First-principles data

DFT (PBE) gives Sr₃NbRu₂O₉ [Cmmm] a longest distance from O to its first shell of neighbours of 2.012 Å.